DFT results

r²SCAN+rVV10 gives a (100)-oriented surface of orthorhombic BiSbS3 [Pnma, No. 62] a γ_surf of 0.25 J/m². HSE06 predicts that high-temperature tetragonal NbO(PO4) has a static dielectric constant κ of 10.0. r²SCAN+U gives hexagonal Cs3VF8 [P63mc, No. 186] a modulus of rigidity of 8 GPa and an elastic modulus (E) of 22 GPa. derived from AMSET without the carriers' screening of phonons (r²SCAN's bands fitted to HSE06's, with spin-orbit coupling), and from the phonons' Boltzmann equation (r²SCAN+rVV10) predicts that CdI2-type SiS2 has a ZT_max (n-type, T = 900 K, κph scaled from 300 K) of 0.309.